At the r²SCAN with HSE06's shift level, amorphous (ZnO)0.624(GeO2)0.237(In2O3)0.075(SnO2)0.065 (remark: a learned potential made the glass) shows a n at 633 nm of 1.977. At the r2SCAN level, amorphous Si48B17C24N11 (at.%, ρ = 2.307 g/cm³) (remark: a learned potential made the glass) shows a static dielectric constant of 14.7. At the r²SCAN with HSE06's shift level, amorphous Ge25Sb5Se70 (remark: a learned potential made the glass; this method failed a lab check: Tauc gap, between like materials) shows a calculated E_Tauc of 1.72 eV. According to r²SCAN with HSE06's shift, amorphous Al53Y47 oxynitride with 39% N (remark: a learned potential made the glass) has a calculated E_Tauc of 4.03 eV and a n at 633 nm of 2.061. According to r²SCAN+rVV10, amorphous (Al2O3)0.399(CaO)0.601 (remark: a learned potential made the glass) has a mass density of 2.932 g/cm3, a Young's modulus E of 96.1 GPa, a mean cationic coordination number ⟨CN⟩ of 4.94, an avg. bond length of 2.094 Å and a formation energy per atom of -3.28 eV atom⁻¹. At the r²SCAN with HSE06's shift level, amorphous (HfO2)0.439(ZrO2)0.341(Y2O3)0.122(Sc2O3)0.098 (remark: a learned potential made the glass) shows a calculated E_Tauc of 5.30 eV and a n at 633 nm of 2.095. According to HSE06, amorphous As34Ge11.5Se54.5 (remark: a learned potential made the glass) has a calculated band gap excluding tail states of 2.21 eV. At the r²SCAN+rVV10 level, amorphous Ge50Si11S39 (remark: a learned potential made the glass) shows a mass density of 3.574 g/cm3, a Young's modulus E of 41.7 GPa, an average coordination number Z of 3.20, an avg. bond length of 2.353 Å and a formation energy per atom of -0.168 eV atom⁻¹. According to r²SCAN+rVV10, amorphous (HfO2)0.684(Sc2O3)0.316 (remark: a learned potential made the glass) has a mass density of 7.057 g/cm3, a Young's modulus E of 149 GPa, a mean cationic coordination number ⟨CN⟩ of 6.19, an avg. bond length of 2.111 Å and a formation energy per atom of -3.77 eV atom⁻¹. According to r²SCAN with HSE06's shift, amorphous Ta50Sr27Hf18Si5 oxide (remark: a learned potential made the glass) has a calculated E_Tauc of 4.97 eV and a n at 633 nm of 1.969. At the r²SCAN with HSE06's shift level, amorphous Ge23As18Sb18Se41 (remark: a learned potential made the glass; this method failed a lab check: Tauc gap, between like materials) shows a calculated E_Tauc of 0.892 eV. At the r²SCAN+rVV10 level, amorphous (SnO2)0.461(In2O3)0.176(SiO2)0.327(Ga2O3)0.036 (remark: a learned potential made the glass) shows a mass density of 5.411 g/cm3, a Young's modulus E of 99.6 GPa, a mean cationic coordination number ⟨CN⟩ of 5.23, an avg. bond length of 1.998 Å and a formation energy per atom of -2.08 eV atom⁻¹. At the r2SCAN level, amorphous Ni62Zr17Ti14Nb7 (remark: a learned potential made the glass) shows a mass density of 7.845 g/cm3, an average coordination number Z of 12.1, an avg. bond length of 2.683 Å and a formation energy per atom of -0.291 eV atom⁻¹. At the a learned potential level, amorphous (SiO2)0.446(SrO)0.411(Al2O3)0.086(Sc2O3)0.057 shows a mass density of 3.412 g/cm3, an atom density of 68.66 atoms/nm³ and a mean cationic coordination number of 5.266. At the HSE06 level, amorphous As17Sb23Se21.6S38.4 (remark: a learned potential made the glass) shows a calculated band gap excluding tail states of 2.31 eV. According to r²SCAN+rVV10, amorphous (La2O3)0.418(TiO2)0.582 (remark: a learned potential made the glass) has a mass density of 5.521 g/cm3, a Young's modulus E of 90.2 GPa, a mean cationic coordination number ⟨CN⟩ of 6.52, an avg. bond length of 2.310 Å and a formation energy per atom of -3.63 eV atom⁻¹. According to r²SCAN+rVV10, amorphous Si45C22N11H22 (at.%, ρ = 2.372 g/cm³) (remark: a learned potential made the glass) has a Young's modulus E of 150 GPa, an avg. bond length of 1.946 Å, a formation energy per atom of -0.0941 eV atom⁻¹ and a hydrostatic pressure of -2.4 GPa. At the r²SCAN with HSE06's shift level, amorphous Ge40S60 (remark: a learned potential made the glass; this method failed a lab check: Tauc gap, between like materials) shows a calculated E_Tauc of 1.69 eV. According to r²SCAN+rVV10, amorphous (In2O3)0.492(SnO2)0.206(ZnO)0.206(Ga2O3)0.095 (remark: a learned potential made the glass) has a mass density of 6.569 g/cm3, a Young's modulus E of 115 GPa, a mean cationic coordination number ⟨CN⟩ of 5.46, an avg. bond length of 2.110 Å and a formation energy per atom of -1.79 eV atom⁻¹. According to r²SCAN+rVV10, amorphous (ZrO2)0.422(TiO2)0.314(SiO2)0.184(Y2O3)0.081 (remark: a learned potential made the glass) has a mass density of 4.422 g/cm3, a Young's modulus E of 102 GPa, a mean cationic coordination number ⟨CN⟩ of 5.79, an avg. bond length of 2.049 Å and a formation energy per atom of -3.45 eV atom⁻¹. According to r²SCAN with HSE06's shift, amorphous (SiO2)0.582(B2O3)0.17(Al2O3)0.128(La2O3)0.121 (remark: a learned potential made the glass) has a n at 633 nm of 1.611. According to r²SCAN+rVV10, amorphous Ge27S73 (remark: a learned potential made the glass) has a mass density of 2.474 g/cm3, a Young's modulus E of 11.0 GPa, an average coordination number Z of 2.54, an avg. bond length of 2.209 Å and a formation energy per atom of -0.225 eV atom⁻¹. According to r2SCAN, amorphous La47Hf30Al23 oxide (remark: a learned potential made the glass) has a static dielectric constant of 20.1. At the r²SCAN+rVV10 level, amorphous (Al2O3)0.37(HfO2)0.329(ZrO2)0.301 (remark: a learned potential made the glass) shows a mass density of 5.487 g/cm3, a Young's modulus E of 150 GPa, a mean cationic coordination number ⟨CN⟩ of 5.45, an avg. bond length of 1.976 Å and a formation energy per atom of -3.45 eV atom⁻¹. According to HSE06, amorphous (SiO2)0.758(La2O3)0.143(Al2O3)0.099 (remark: a learned potential made the glass) has a calculated electronic gap counting tail states of 5.68 eV. According to r2SCAN, amorphous Si0.87Ti0.07Mg0.06O0.99N0.633 (remark: a learned potential made the glass) has a formation energy per atom of -2.086 eV atom⁻¹. At the r2SCAN level, amorphous Zr74Si26 (remark: a learned potential made the glass) shows a mass density of 5.991 g/cm3, an average coordination number Z of 12.0, an avg. bond length of 3.101 Å and a formation energy per atom of -0.420 eV atom⁻¹. At the r²SCAN with HSE06's shift level, amorphous Si50Sb11Te20Se19 (remark: a learned potential made the glass; this method failed a lab check: Tauc gap, between like materials) shows a calculated E_Tauc of 1.17 eV. According to r2SCAN, amorphous Ta51Ti49 oxide (remark: a learned potential made the glass) has a static dielectric constant of 23.1. At the r2SCAN level, amorphous Si0.78Al0.22O1.569N0.214 (remark: a learned potential made the glass) shows a static dielectric constant of 5.02. According to r²SCAN+rVV10, amorphous (ZrO2)0.66(SiO2)0.27(MgO)0.07 (remark: a learned potential made the glass) has a mass density of 4.569 g/cm3, a Young's modulus E of 111 GPa, a mean cationic coordination number ⟨CN⟩ of 5.71, an avg. bond length of 2.036 Å and a formation energy per atom of -3.42 eV atom⁻¹. According to r2SCAN, amorphous Si27Te37Se36 (remark: a learned potential made the glass) has a static dielectric constant of 9.21.